Relaxed structures from a DFT study of H2 adsorbed on Mo(321) precovered with 3.0 (CH3)3CN per nm²

They can include metastable forms and reference structures, such as a clean host or a free molecule. Learned potentials proposed many of the starting structures, and made any amorphous part.

A slab (C20H47Mo99N5), relaxed in rev-vdW-DF2 with the first 45 atoms held:
171
Lattice="13.6343 0 0 -5.9991 12.2436 0 0 0 27.5" pbc="T T F"
Mo 0 0 6
Mo 2.363 1.36 6
Mo 4.727 2.721 6
Mo 7.09 4.081 6
Mo 9.453 5.442 6
Mo -1.818 6.802 6
Mo 0.545 8.162 6
Mo 2.909 9.523 6
Mo 5.272 10.883 6
Mo 9.271 0.291 6.841
Mo 11.635 1.652 6.841
Mo 0.364 3.012 6.841
Mo 2.727 4.373 6.841
Mo 5.09 5.733 6.841
Mo 7.453 7.093 6.841
Mo -3.818 8.454 6.841
Mo -1.454 9.814 6.841
Mo 0.909 11.175 6.841
Mo 4.908 0.583 7.683
Mo 7.272 1.943 7.683
Mo 9.635 3.304 7.683
Mo -1.636 4.664 7.683
Mo 0.727 6.025 7.683
Mo 3.09 7.385 7.683
Mo 5.454 8.745 7.683
Mo 7.817 10.106 7.683
Mo -3.454 11.466 7.683
Mo 0.545 0.875 8.525
Mo 2.909 2.235 8.525
Mo 5.272 3.595 8.525
Mo 7.635 4.956 8.525
Mo 9.998 6.316 8.525
Mo -1.272 7.677 8.525
Mo 1.091 9.037 8.525
Mo 3.454 10.397 8.525
Mo 5.817 11.758 8.525
Mo 9.817 1.166 9.366
Mo 12.18 2.526 9.366
Mo 0.909 3.887 9.366
Mo 3.272 5.247 9.366
Mo 5.636 6.608 9.366
Mo 7.999 7.968 9.366
Mo -3.272 9.328 9.366
Mo -0.909 10.689 9.366
Mo 1.454 12.049 9.366
Mo 3.091 0.113 10.227
Mo 5.465 1.474 10.219
Mo 7.8 2.822 10.231
Mo 10.177 4.191 10.203
Mo -1.103 5.551 10.205
Mo 1.279 6.902 10.203
Mo 3.636 8.281 10.202
Mo 6.009 9.632 10.232
Mo -5.259 11.002 10.211
Mo -0.693 8.588 11.043
Mo 1.666 9.926 11.024
Mo 12.393 0.406 11.066
Mo 1.111 1.786 11.096
Mo 3.477 3.133 11.086
Mo 5.841 4.492 11.094
Mo 8.207 5.849 11.071
Mo -3.075 7.211 11.057
Mo 4.029 11.297 11.066
Mo 8 0.681 11.896
Mo 10.356 2.058 11.864
Mo -0.91 3.412 11.866
Mo 1.436 4.816 11.88
Mo 3.84 6.153 11.896
Mo 6.196 7.484 11.882
Mo 8.552 8.864 11.913
Mo -2.7 10.239 11.878
Mo -0.333 11.584 11.901
Mo -0.521 6.414 12.725
Mo 1.832 7.823 12.741
Mo 3.713 0.969 12.756
Mo 8.455 3.718 12.757
Mo 10.764 5.063 12.766
Mo 4.184 9.171 12.762
Mo 6.579 10.479 12.767
Mo -4.708 11.882 12.841
Mo 6.054 2.345 12.927
Mo -2.502 8.042 13.421
Mo 4.59 12.158 13.444
Mo 12.822 1.325 13.541
Mo 1.602 2.59 13.531
Mo 3.868 3.986 13.506
Mo 6.364 5.273 13.545
Mo -0.201 9.437 13.456
Mo 2.179 10.783 13.548
Mo 8.698 6.654 13.573
Mo 4.314 6.999 14.222
Mo -4.472 9.515 14.228
Mo -2.158 11.034 14.239
Mo 6.163 0.07 14.332
Mo 8.645 1.436 14.314
Mo 10.904 2.915 14.324
Mo 1.945 5.662 14.294
Mo 6.582 8.223 14.262
Mo -0.404 4.307 14.37
N 0.93 0.851 14.564
N 5.587 3.635 14.606
N 8.345 7.994 15.338
N 1.953 11.988 15.362
H -1.711 3.792 15.639
H 9.752 2.24 15.651
N 0.619 5.343 15.742
H 3.231 0.326 15.806
H 4.121 1.924 15.942
C 1.084 0.59 16.025
H 4.238 10.634 15.975
H -3.704 10.999 15.972
H 7.4 11.09 15.975
C 5.614 3.456 16.088
H 9.032 5.54 16.114
H 0.253 7.959 16.141
H 5.8 1.282 16.161
H 7.728 2.934 16.156
H 2.021 9.397 16.226
H -1.302 7.127 16.272
C -3.619 12.064 16.314
H 12.59 0.373 16.389
H 1.971 2.553 16.427
H 3.637 4.314 16.44
H 7.385 4.651 16.388
H -3.17 6.527 16.403
C 5.076 2.079 16.454
H 4.958 5.51 16.46
C 7.515 12.035 16.535
H 10.378 0.066 16.602
H 0.207 2.479 16.638
C 7.024 3.643 16.625
C 2.365 11.491 16.709
C 1.142 1.921 16.788
C 4.681 4.481 16.753
C 9.451 6.318 16.771
C -0.352 7.313 16.793
C 8.604 7.596 16.752
C 3.892 11.334 16.757
H 6.666 6.618 16.943
H 0.606 10.226 16.924
C 0.378 5.986 17.046
H -3.297 8.903 16.985
C 1.703 10.138 16.979
H 2.374 6.873 17.07
H -3.384 12.019 17.389
H 4.941 1.971 17.543
H -1.446 4.876 17.507
C 7.258 7.386 17.457
H 6.675 8.323 17.459
C -4.257 8.699 17.488
H 8.789 9.627 17.536
H 8.378 1.237 17.607
H 7.621 11.811 17.61
H 7.059 3.495 17.717
C 1.725 6.272 17.73
H -0.554 7.842 17.739
H 4.213 10.938 17.735
C 7.94 0.246 17.795
H 6.845 0.341 17.84
H 9.529 5.906 17.791
H 1.278 1.744 17.867
H 4.737 4.407 17.852
C -0.475 5.101 17.968
H 2.243 5.333 17.971
H 1.979 9.76 17.977
H 0.036 4.151 18.18
H 7.406 7.071 18.503
H -4.036 8.381 18.52
H 1.572 6.834 18.664
H 2.29 12.14 18.779
H -0.65 5.619 18.924

A slab (C20H47Mo99N5), relaxed in rev-vdW-DF2 with the first 45 atoms held:
171
Lattice="13.6343 0 0 -5.9991 12.2436 0 0 0 27.5" pbc="T T F"
Mo 0 0 6
Mo 2.363 1.36 6
Mo 4.727 2.721 6
Mo 7.09 4.081 6
Mo 9.453 5.442 6
Mo -1.818 6.802 6
Mo 0.545 8.162 6
Mo 2.909 9.523 6
Mo 5.272 10.883 6
Mo 9.271 0.291 6.841
Mo 11.635 1.652 6.841
Mo 0.364 3.012 6.841
Mo 2.727 4.373 6.841
Mo 5.09 5.733 6.841
Mo 7.453 7.093 6.841
Mo -3.818 8.454 6.841
Mo -1.454 9.814 6.841
Mo 0.909 11.175 6.841
Mo 4.908 0.583 7.683
Mo 7.272 1.943 7.683
Mo 9.635 3.304 7.683
Mo -1.636 4.664 7.683
Mo 0.727 6.025 7.683
Mo 3.09 7.385 7.683
Mo 5.454 8.745 7.683
Mo 7.817 10.106 7.683
Mo -3.454 11.466 7.683
Mo 0.545 0.875 8.525
Mo 2.909 2.235 8.525
Mo 5.272 3.595 8.525
Mo 7.635 4.956 8.525
Mo 9.998 6.316 8.525
Mo -1.272 7.677 8.525
Mo 1.091 9.037 8.525
Mo 3.454 10.397 8.525
Mo 5.817 11.758 8.525
Mo 9.817 1.166 9.366
Mo 12.18 2.526 9.366
Mo 0.909 3.887 9.366
Mo 3.272 5.247 9.366
Mo 5.636 6.608 9.366
Mo 7.999 7.968 9.366
Mo -3.272 9.328 9.366
Mo -0.909 10.689 9.366
Mo 1.454 12.049 9.366
Mo 3.082 0.117 10.216
Mo 5.447 1.471 10.212
Mo 7.813 2.832 10.213
Mo 10.167 4.192 10.203
Mo -1.09 5.547 10.217
Mo 1.279 6.916 10.216
Mo 3.649 8.287 10.231
Mo 6.01 9.64 10.22
Mo -5.277 10.991 10.243
Mo 5.848 4.499 11.04
Mo -3.052 7.208 11.037
Mo 12.381 0.413 11.097
Mo 1.104 1.778 11.089
Mo 3.481 3.131 11.066
Mo 8.202 5.851 11.067
Mo -0.711 8.563 11.067
Mo 1.672 9.947 11.064
Mo 4.028 11.302 11.07
Mo -0.929 3.432 11.848
Mo -0.376 11.575 11.844
Mo 7.959 0.701 11.887
Mo 10.361 2.061 11.885
Mo 1.451 4.775 11.903
Mo 3.819 6.118 11.898
Mo 6.182 7.514 11.912
Mo 8.571 8.846 11.892
Mo -2.712 10.2 11.922
Mo 3.684 0.986 12.772
Mo 6.03 2.326 12.752
Mo 8.364 3.718 12.768
Mo 10.762 5.059 12.753
Mo -0.501 6.414 12.762
Mo 1.828 7.805 12.761
Mo 4.206 9.122 12.78
Mo -4.63 11.836 12.787
Mo 6.566 10.542 12.859
Mo 3.997 3.954 13.439
Mo 8.781 6.69 13.444
Mo 12.882 1.258 13.528
Mo 1.583 2.6 13.477
Mo 6.333 5.311 13.534
Mo -0.134 9.45 13.456
Mo 2.161 10.824 13.452
Mo 4.436 12.201 13.533
Mo -2.531 8.038 13.551
Mo 6.794 8.195 14.243
Mo -2.062 11.005 14.242
Mo 10.848 2.937 14.304
Mo -0.405 4.189 14.343
Mo 1.983 5.57 14.328
Mo 4.23 6.903 14.262
Mo -4.584 9.608 14.302
Mo 6.168 0.188 14.373
Mo 8.521 1.585 14.399
N 6.198 11.806 14.56
N 6.008 6.588 15.307
N -2.759 9.298 15.301
H 9.57 2.557 15.632
H -1.69 3.726 15.616
N 7.287 0.943 15.834
N 0.89 4.751 15.771
H -5.105 11.567 15.902
H -1.697 6.8 16.012
H 5.298 9.651 15.957
H 7.738 9.889 16.011
C 6.346 11.565 16.024
H -0.187 8.738 16.069
H 5.978 4.015 16.229
H 8.21 5.284 16.262
H 4.248 11.04 16.252
C 7.716 10.967 16.356
H -0.612 1.345 16.479
H 10.219 6.934 16.455
C 5.239 10.619 16.49
H 11.257 1.127 16.598
C -2.298 8.808 16.631
H 4.482 4.855 16.694
C 6.242 6.126 16.702
C -2.406 7.281 16.71
C 12.229 0.647 16.793
H 2.939 3.404 16.823
H 8.224 6.98 16.829
C -0.831 9.192 16.85
H -0.701 10.284 16.814
C 5.556 4.774 16.912
H 1.482 2.397 16.959
C 7.745 5.998 16.964
H 5.083 0.191 17.186
C 1.099 4.527 17.21
C 7.141 0.925 17.297
H 5.218 1.961 17.261
H 2.72 5.988 17.255
H 1.274 10.982 17.326
C 1.993 3.282 17.371
H 4.59 7.357 17.445
H 7.885 10.921 17.442
H 7.601 3.049 17.508
C 5.644 1.023 17.645
H -0.719 3.377 17.601
H 6.196 8.116 17.589
H -4.204 9.115 17.642
H 5.302 10.437 17.575
H -3.134 10.548 17.649
H 1.131 6.647 17.706
H -2.166 6.935 17.729
C 5.652 7.164 17.669
C -3.159 9.45 17.727
H 2.808 11.818 17.657
H 8.987 1.977 17.787
H -0.91 5.13 17.804
C 1.788 5.769 17.799
H -0.471 8.83 17.827
C 1.724 11.847 17.832
H 12.325 0.473 17.878
C 7.905 2.09 17.944
H 5.679 4.425 17.95
C -0.222 4.289 17.955
H 7.942 5.654 17.993
H 2.217 3.097 18.434
H 5.489 0.981 18.735
H 5.727 6.809 18.709
H -2.789 9.162 18.724
H 2.034 5.62 18.863
H 1.546 11.76 18.916
H 7.709 2.114 19.027
H -0.026 4.185 19.034

A slab (C20H47Mo99N5), relaxed in rev-vdW-DF2 with the first 45 atoms held:
171
Lattice="13.6343 0 0 -5.9991 12.2436 0 0 0 27.5" pbc="T T F"
Mo 0 0 6
Mo 2.363 1.36 6
Mo 4.727 2.721 6
Mo 7.09 4.081 6
Mo 9.453 5.442 6
Mo -1.818 6.802 6
Mo 0.545 8.162 6
Mo 2.909 9.523 6
Mo 5.272 10.883 6
Mo 9.271 0.291 6.841
Mo 11.635 1.652 6.841
Mo 0.364 3.012 6.841
Mo 2.727 4.373 6.841
Mo 5.09 5.733 6.841
Mo 7.453 7.093 6.841
Mo -3.818 8.454 6.841
Mo -1.454 9.814 6.841
Mo 0.909 11.175 6.841
Mo 4.908 0.583 7.683
Mo 7.272 1.943 7.683
Mo 9.635 3.304 7.683
Mo -1.636 4.664 7.683
Mo 0.727 6.025 7.683
Mo 3.09 7.385 7.683
Mo 5.454 8.745 7.683
Mo 7.817 10.106 7.683
Mo -3.454 11.466 7.683
Mo 0.545 0.875 8.525
Mo 2.909 2.235 8.525
Mo 5.272 3.595 8.525
Mo 7.635 4.956 8.525
Mo 9.998 6.316 8.525
Mo -1.272 7.677 8.525
Mo 1.091 9.037 8.525
Mo 3.454 10.397 8.525
Mo 5.817 11.758 8.525
Mo 9.817 1.166 9.366
Mo 12.18 2.526 9.366
Mo 0.909 3.887 9.366
Mo 3.272 5.247 9.366
Mo 5.636 6.608 9.366
Mo 7.999 7.968 9.366
Mo -3.272 9.328 9.366
Mo -0.909 10.689 9.366
Mo 1.454 12.049 9.366
Mo 3.09 0.115 10.226
Mo 5.465 1.474 10.218
Mo 7.801 2.822 10.232
Mo 10.177 4.191 10.204
Mo -1.102 5.551 10.205
Mo 1.28 6.903 10.205
Mo 3.635 8.279 10.202
Mo 6.009 9.631 10.232
Mo -5.259 11.003 10.211
Mo -0.692 8.588 11.046
Mo 1.667 9.927 11.03
Mo 12.394 0.406 11.064
Mo 1.111 1.788 11.095
Mo 3.479 3.135 11.088
Mo 5.842 4.491 11.094
Mo 8.208 5.85 11.068
Mo -3.074 7.211 11.057
Mo 4.027 11.295 11.063
Mo 8.002 0.679 11.901
Mo 10.357 2.059 11.859
Mo -0.908 3.414 11.865
Mo 1.438 4.817 11.883
Mo 3.84 6.153 11.898
Mo 6.197 7.484 11.881
Mo 8.551 8.866 11.912
Mo -2.702 10.241 11.877
Mo -0.333 11.583 11.897
Mo -0.521 6.416 12.728
Mo 1.833 7.823 12.747
Mo 3.708 0.976 12.75
Mo 8.46 3.713 12.757
Mo 10.764 5.065 12.765
Mo 4.185 9.17 12.759
Mo 6.579 10.479 12.767
Mo -4.71 11.885 12.842
Mo 6.059 2.345 12.922
Mo -2.501 8.042 13.423
Mo 4.587 12.157 13.435
Mo 12.82 1.327 13.539
Mo 1.604 2.591 13.533
Mo 3.874 3.986 13.513
Mo 6.369 5.278 13.54
Mo -0.205 9.436 13.457
Mo 8.701 6.657 13.571
Mo 2.172 10.783 13.569
Mo 4.317 6.997 14.222
Mo -4.473 9.519 14.224
Mo -2.166 11.04 14.231
Mo 6.149 0.082 14.319
Mo 8.657 1.406 14.329
Mo 10.908 2.909 14.318
Mo 1.949 5.662 14.298
Mo 6.586 8.221 14.263
Mo -0.402 4.311 14.371
N 0.924 0.858 14.566
N 5.602 3.633 14.601
N 8.353 7.998 15.338
N 1.897 12.002 15.391
H 9.762 2.25 15.637
H -1.71 3.783 15.633
N 0.625 5.328 15.749
H 3.217 0.356 15.806
C 1.074 0.602 16.028
H 4.224 1.884 16.026
H -3.703 11.021 15.963
H 7.394 11.099 15.985
H 7.797 2.985 16.15
C 5.67 3.475 16.085
H 9.158 5.571 16.14
H 2.923 9.565 16.098
H 5.94 1.318 16.178
H 7.435 4.707 16.269
H -1.025 7.372 16.296
H 0.653 7.946 16.309
H 4.167 10.813 16.347
C -3.625 12.083 16.315
H 12.574 0.38 16.395
H 1.976 2.557 16.426
H 3.681 4.291 16.443
H -3.094 6.642 16.388
C 5.195 2.085 16.491
H 4.976 5.515 16.458
C 7.505 12.047 16.542
H 0.21 2.502 16.631
C 7.089 3.714 16.582
H 0.439 10.128 16.646
C 3.222 10.409 16.745
C 1.138 1.935 16.786
C 4.722 4.481 16.754
C 9.544 6.384 16.776
C 8.635 7.618 16.753
C 2.136 11.492 16.777
C -0.091 7.366 16.879
H 6.733 6.572 16.956
H -3.313 8.985 16.985
C 0.413 5.929 17.079
H 9.541 0.82 17.35
H 2.506 6.527 17.251
C 0.835 10.89 17.331
H -1.573 5.079 17.396
H -3.389 12.031 17.389
C 7.303 7.356 17.468
H 6.689 8.273 17.48
C -4.27 8.755 17.482
H 8.745 9.664 17.514
H 0.063 11.666 17.465
H 5.109 1.988 17.587
H 7.613 11.827 17.617
C 8.594 0.385 17.701
H 7.843 1.187 17.747
H 7.146 3.643 17.681
C 1.75 5.973 17.835
H 9.658 5.996 17.802
H -0.267 7.859 17.849
H 3.406 10.018 17.76
H 1.268 1.76 17.867
H 4.782 4.41 17.852
C -0.606 5.138 17.912
H 2.126 4.956 18.02
H -0.253 4.114 18.096
H 1.015 10.42 18.311
H 7.472 7.042 18.511
H -4.048 8.457 18.519
H 2.744 12.242 18.721
H 1.626 6.48 18.805
H -0.755 5.632 18.885

A slab (C20H47Mo99N5), relaxed in rev-vdW-DF2 with the first 45 atoms held:
171
Lattice="13.6343 0 0 -5.9991 12.2436 0 0 0 27.5" pbc="T T F"
Mo 0 0 6
Mo 2.363 1.36 6
Mo 4.727 2.721 6
Mo 7.09 4.081 6
Mo 9.453 5.442 6
Mo -1.818 6.802 6
Mo 0.545 8.162 6
Mo 2.909 9.523 6
Mo 5.272 10.883 6
Mo 9.271 0.291 6.841
Mo 11.635 1.652 6.841
Mo 0.364 3.012 6.841
Mo 2.727 4.373 6.841
Mo 5.09 5.733 6.841
Mo 7.453 7.093 6.841
Mo -3.818 8.454 6.841
Mo -1.454 9.814 6.841
Mo 0.909 11.175 6.841
Mo 4.908 0.583 7.683
Mo 7.272 1.943 7.683
Mo 9.635 3.304 7.683
Mo -1.636 4.664 7.683
Mo 0.727 6.025 7.683
Mo 3.09 7.385 7.683
Mo 5.454 8.745 7.683
Mo 7.817 10.106 7.683
Mo -3.454 11.466 7.683
Mo 0.545 0.875 8.525
Mo 2.909 2.235 8.525
Mo 5.272 3.595 8.525
Mo 7.635 4.956 8.525
Mo 9.998 6.316 8.525
Mo -1.272 7.677 8.525
Mo 1.091 9.037 8.525
Mo 3.454 10.397 8.525
Mo 5.817 11.758 8.525
Mo 9.817 1.166 9.366
Mo 12.18 2.526 9.366
Mo 0.909 3.887 9.366
Mo 3.272 5.247 9.366
Mo 5.636 6.608 9.366
Mo 7.999 7.968 9.366
Mo -3.272 9.328 9.366
Mo -0.909 10.689 9.366
Mo 1.454 12.049 9.366
Mo 3.085 0.105 10.24
Mo 5.444 1.478 10.217
Mo 7.806 2.827 10.21
Mo 10.178 4.194 10.209
Mo -1.089 5.548 10.201
Mo 1.282 6.909 10.223
Mo 3.647 8.278 10.218
Mo 6.019 9.645 10.23
Mo -5.257 11.004 10.221
Mo 8.207 5.856 11.028
Mo -0.686 8.574 11.04
Mo 12.386 0.416 11.063
Mo 1.115 1.782 11.099
Mo 3.472 3.133 11.071
Mo 5.833 4.479 11.079
Mo -3.071 7.214 11.061
Mo 1.654 9.919 11.07
Mo 4.033 11.3 11.066
Mo 7.988 0.685 11.844
Mo 10.314 2.057 11.877
Mo -0.909 3.424 11.88
Mo 1.469 4.785 11.894
Mo 3.834 6.131 11.909
Mo 6.203 7.486 11.898
Mo 8.56 8.88 11.908
Mo -2.691 10.211 11.899
Mo -0.347 11.574 11.918
Mo 10.727 5.079 12.739
Mo -0.531 6.446 12.744
Mo 3.729 0.983 12.781
Mo 6.035 2.369 12.782
Mo 8.398 3.686 12.75
Mo 1.856 7.783 12.792
Mo 4.209 9.168 12.762
Mo 6.576 10.477 12.786
Mo -4.704 11.92 12.867
Mo 6.419 5.319 13.443
Mo 12.773 1.317 13.516
Mo 1.613 2.594 13.545
Mo 8.709 6.678 13.534
Mo -2.476 8.049 13.46
Mo 2.233 10.799 13.459
Mo 4.521 12.172 13.452
Mo 3.935 3.951 13.604
Mo -0.17 9.407 13.572
Mo 6.287 0.131 14.229
Mo 4.401 6.903 14.229
Mo -4.463 9.596 14.232
Mo -0.463 4.286 14.296
Mo 1.857 5.547 14.281
Mo 6.644 8.251 14.275
Mo -2.217 10.98 14.296
Mo 8.527 1.536 14.366
Mo 10.864 2.938 14.386
N 0.856 0.912 14.575
N 3.632 5.267 15.31
N 8.476 7.925 15.294
N -0.405 10.677 15.313
H -1.753 3.949 15.617
H 0.572 5.206 15.607
N 9.68 2.235 15.832
H 10.289 5.902 15.93
H 8.026 10.784 15.942
C 0.936 0.658 16.041
H -2.605 7.523 15.957
H 1.979 9.536 16.017
H 3.085 1.112 16.055
H -3.342 11.584 16.105
H 6.647 11.875 16.086
H 6.088 4.819 16.212
H 5.211 3.288 16.412
H -0.156 8.159 16.351
C 7.683 11.72 16.426
C 2.38 0.37 16.461
H 0.923 2.802 16.474
C -3.295 6.844 16.498
H 2.003 11.268 16.464
H -0.658 2.02 16.605
H 7.958 5.567 16.567
C 8.955 7.486 16.638
C 3.989 5.058 16.74
C 0.051 10.31 16.685
C 1.585 10.284 16.731
C 0.414 1.886 16.805
C 5.32 4.309 16.816
H 4.821 7.082 16.906
H 2.868 3.228 17.002
H -1.576 8.938 17.102
C -0.479 8.927 17.075
H 7.59 1.261 17.166
C 7.99 6.452 17.219
H -3.921 9.459 17.192
H 3.841 12.199 17.216
C 9.585 2.125 17.295
H 6.975 6.869 17.297
H 5.773 0.129 17.363
H 7.611 3.029 17.381
H 1.941 4.698 17.41
C 4.08 6.437 17.416
H 3.103 6.946 17.372
H 11.343 0.858 17.514
C 2.931 4.222 17.462
H -2.842 6.634 17.481
H 7.697 11.56 17.516
H 2.478 0.332 17.557
C 9.027 8.69 17.586
C 10.27 0.821 17.74
C 8.099 2.092 17.681
H 11.331 3.358 17.75
H 9.801 4.258 17.655
H 8.034 9.143 17.715
H 1.948 10.017 17.738
C -0.486 11.351 17.68
H -1.581 11.284 17.751
H 0.563 1.767 17.89
H 5.679 4.243 17.856
C 10.259 3.318 17.986
H -0.111 8.64 18.073
H 8.313 6.135 18.224
H 3.209 4.096 18.521
H 4.382 6.345 18.471
H 9.397 8.376 18.575
H -0.066 11.181 18.684
H 10.148 0.676 18.826
H 7.97 1.954 18.767
H 10.142 3.236 19.078

A slab (C20H47Mo99N5), relaxed in rev-vdW-DF2 with the first 45 atoms held:
171
Lattice="13.6343 0 0 -5.9991 12.2436 0 0 0 27.5" pbc="T T F"
Mo 0 0 6
Mo 2.363 1.36 6
Mo 4.727 2.721 6
Mo 7.09 4.081 6
Mo 9.453 5.442 6
Mo -1.818 6.802 6
Mo 0.545 8.162 6
Mo 2.909 9.523 6
Mo 5.272 10.883 6
Mo 9.271 0.291 6.841
Mo 11.635 1.652 6.841
Mo 0.364 3.012 6.841
Mo 2.727 4.373 6.841
Mo 5.09 5.733 6.841
Mo 7.453 7.093 6.841
Mo -3.818 8.454 6.841
Mo -1.454 9.814 6.841
Mo 0.909 11.175 6.841
Mo 4.908 0.583 7.683
Mo 7.272 1.943 7.683
Mo 9.635 3.304 7.683
Mo -1.636 4.664 7.683
Mo 0.727 6.025 7.683
Mo 3.09 7.385 7.683
Mo 5.454 8.745 7.683
Mo 7.817 10.106 7.683
Mo -3.454 11.466 7.683
Mo 0.545 0.875 8.525
Mo 2.909 2.235 8.525
Mo 5.272 3.595 8.525
Mo 7.635 4.956 8.525
Mo 9.998 6.316 8.525
Mo -1.272 7.677 8.525
Mo 1.091 9.037 8.525
Mo 3.454 10.397 8.525
Mo 5.817 11.758 8.525
Mo 9.817 1.166 9.366
Mo 12.18 2.526 9.366
Mo 0.909 3.887 9.366
Mo 3.272 5.247 9.366
Mo 5.636 6.608 9.366
Mo 7.999 7.968 9.366
Mo -3.272 9.328 9.366
Mo -0.909 10.689 9.366
Mo 1.454 12.049 9.366
Mo 3.085 0.118 10.217
Mo 5.449 1.466 10.211
Mo 7.821 2.836 10.212
Mo 10.179 4.192 10.201
Mo -1.083 5.551 10.221
Mo 1.283 6.919 10.22
Mo 3.657 8.284 10.228
Mo 6.018 9.639 10.218
Mo -5.272 10.985 10.238
Mo 5.846 4.498 11.03
Mo -3.048 7.213 11.039
Mo 12.395 0.414 11.097
Mo 1.113 1.77 11.073
Mo 3.471 3.12 11.08
Mo 8.198 5.857 11.062
Mo -0.709 8.561 11.069
Mo 1.67 9.946 11.068
Mo 4.03 11.299 11.067
Mo 7.975 0.713 11.899
Mo 10.385 2.074 11.899
Mo -0.896 3.419 11.888
Mo 1.464 4.771 11.911
Mo 3.838 6.127 11.897
Mo 6.2 7.522 11.911
Mo 8.585 8.854 11.902
Mo -2.704 10.217 11.915
Mo -0.368 11.571 11.85
Mo 6.026 2.344 12.741
Mo 10.738 5.099 12.745
Mo 3.675 1.015 12.785
Mo 8.359 3.739 12.753
Mo -0.519 6.433 12.788
Mo 1.842 7.815 12.757
Mo 4.213 9.12 12.787
Mo -4.625 11.865 12.789
Mo 6.576 10.553 12.876
Mo 4.053 3.965 13.443
Mo 12.903 1.207 13.541
Mo 6.344 5.331 13.536
Mo 8.792 6.7 13.464
Mo -0.122 9.445 13.466
Mo 2.172 10.794 13.461
Mo 4.425 12.169 13.517
Mo 1.578 2.592 13.595
Mo -2.525 8.059 13.574
Mo 10.842 2.913 14.222
Mo 2.031 5.547 14.219
Mo 6.808 8.237 14.24
Mo -2.07 11.029 14.237
Mo 6.157 0.174 14.349
Mo 8.512 1.564 14.319
Mo -0.527 4.192 14.251
Mo 4.268 6.893 14.273
Mo -4.574 9.622 14.298
N 6.136 11.781 14.586
N 1.243 3.928 15.297
N 6.085 6.573 15.301
N -2.757 9.319 15.311
N 7.332 0.911 15.79
H 8.013 4.656 15.944
H 8.613 6.331 16.044
H 5.766 9.406 15.992
H -0.536 7.873 16.075
H 4.322 10.424 16.07
C 6.193 11.549 16.055
H -5.321 12.114 16.128
H 7.985 10.333 16.154
H 3.63 3.34 16.348
H -0.252 9.624 16.304
H 12.051 1.453 16.444
H 5.642 4.148 16.41
C 5.355 10.332 16.442
H 10.509 0.579 16.529
H 2.642 1.873 16.47
C 7.97 5.58 16.541
H -2.809 6.876 16.539
C 7.638 11.337 16.515
C 6.533 6.107 16.644
C 1.525 3.722 16.742
C -0.791 8.744 16.703
C -2.306 8.991 16.694
C 11.58 0.516 16.778
C 2.794 2.88 16.895
H 2.486 5.686 16.911
H 0.271 1.979 16.997
C 5.622 4.981 17.131
H 4.586 5.336 17.224
C -3.015 7.733 17.202
H 9.533 7.895 17.234
H -2.223 11.105 17.219
H 5.18 0.303 17.252
C 7.273 0.89 17.256
H -0.59 3.524 17.254
H 0.753 5.676 17.33
H 7.151 8.082 17.343
H 1.176 10.957 17.342
H 5.442 2.058 17.356
C 0.363 2.989 17.413
C 1.689 5.1 17.406
H 2.827 11.609 17.437
H 9.183 1.921 17.54
H 7.764 2.993 17.496
H 8.401 5.381 17.537
H 5.348 10.192 17.535
C 6.475 7.267 17.646
C -2.654 10.17 17.612
H 7.707 11.298 17.614
C 5.816 1.084 17.697
H 5.452 7.67 17.712
H -0.424 8.556 17.726
H -3.743 10.3 17.681
C 8.13 2.02 17.845
C 1.788 11.771 17.755
H 11.688 0.429 17.872
H 3.08 2.779 17.954
H 5.95 4.605 18.114
H -2.671 7.48 18.218
H 0.533 2.903 18.499
H 1.954 4.999 18.471
H 6.779 6.922 18.647
H -2.259 10.01 18.628
H 5.72 1.029 18.794
H 8.088 2.004 18.946
H 1.746 11.723 18.855
H 2.246 0.496 19.207
H 1.967 0.439 19.902
